compound & space group & case & experiment & functional & remark & WF [eV] \\
\hline
trigonal tellurium & - & (0001) facet, 21.9 Å slab & Te (P3121): work function 4.73 eV (thermal work function) & PBEsol+D3(BJ) & doubtful & 4.50 \\
Hf6C5 & C2/m & (110) facet, 14.1 Å slab & - & GGA-PBE & - & 2.91 \\
Nb2AsP & Imm2 & (010) facet, 6.9 Å slab & - & GGA-PBE & - & 4.60 \\
L12 ZrIr3 & - & (111) facet, 13.8 Å slab & - & rev-vdW-DF2 & - & 4.97 \\
YAlGe & Cmcm & (100) facet, 8.1 Å slab & - & r²SCAN & - & 3.55 \\
titanium digermanide & - & (001) surface slab, thickness: approx. 11 Å & - & DFT-LDA & - & 4.16 \\
BaAu2PbO4 & C2/m & (010) surface, 5.7 Å film & - & GGA-PBE & - & 4.61 \\
HfNbO4 & P4/mmm & (101) facet, 8.7 Å slab & - & GGA-PBE & - & 3.92 \\
rock-salt HfN & Fm-3m & (001) surface, 11.3 Å film & HfN (Fm-3m): work function 3.7 eV & GGA-PBE & - & 2.33 \\
HfZrN & Cmmm & (100) facet, 15.0 Å slab & - & AM05 & - & 2.94 \\
HfZr3 & P-6m2 & (11-20) facet, 6.4 Å slab & - & GGA-PBE & - & 3.31 \\
CoNi2Si6 & Immm & (100) facet, 3.8 Å slab & - & r²SCAN & - & 4.67 \\
MnTiSe3 & R3m & two-dimensional (2D) nanosheet, 1L & - & rev-vdW-DF2 & not the ground state; doubtful & 5.17 \\
tantalum monophosphide & I4_1md & (110) facet, 7.0 Å slab & - & GGA-PBEsol & - & 4.22 \\
PtNiGe2 & P2_1/m & (010) facet, 5.4 Å slab & - & GGA-PBEsol & - & 4.74 \\
L10 NiFe & P4/mmm & (110) surface, 7.0 Å film & - & r²SCAN & - & 4.64 \\
Ta3Cu & Pm-3m & (111) surface, 4.6 Å film & - & PW91 & - & 4.29 \\
Ni2SSe & P-6m2 & (11-20) facet, 5.4 Å slab & - & GGA-PBE & - & 5.02 \\
Co5Ge2Si3 & C2/m & (100) facet, 12.0 Å slab & - & GGA-PBEsol & - & 4.73 \\
MgAgAs-type YAuPb & - & (110) facet, 11.9 Å slab & - & GGA-PBE & - & 3.94 \\
yttrium tritelluride & Cmcm & two-dimensional (2D) nanosheet, thickness of 2 layers & - & PBE+D3(BJ) & - & 4.73 \\
TaNbC2 & P-6m2 & (11-20) facet, 3.7 Å slab & - & BLYP & - & 3.44 \\
orthorhombic nickel monogermanide & Pnma & (100) facet, 8.1 Å slab & - & GGA-PBE & - & 4.60 \\
Mn2NiO3 & P-3m1 & (10-10) surface, 8.0 Å film & - & GGA-PBE & doubtful & 4.16 \\
GeTiO3 & - & antimony substitutional on germanium (Sb(Ge)) in a sheet, 25% Sb substitution & - & GGA-PBEsol & doubtful & 3.43 \\
hcp elemental lithium & - & (0001) facet, 7.6 Å slab & Li (Im-3m): work function 2.93 eV (polycrystal, field emission) & RPBE & - & 2.77 \\
Na2Au & I4/mcm & (101) facet, 6.5 Å slab & - & DFT-LDA & - & 2.87 \\
AlB2-type magnesium diboride & - & (11-20) facet, 10.6 Å slab & - & DFT-LDA & - & 4.67 \\
niobium monophosphide & I4_1md & (110) facet, 12.9 Å slab & - & WC & - & 3.96 \\
ReSTe & F-43m & (001) facet, 5.0 Å slab & - & DFT-LDA & - & 4.86 \\
titanium disilicide & - & (001) surface slab, around 9 angstroms thick, outermost titanium swapped out for tantalum & - & DFT-LDA & - & 4.43 \\
anti-CdI2-type ditantalum carbide & - & (10-10) facet, 16.1 Å slab & - & GGA-PBEsol & - & 3.72 \\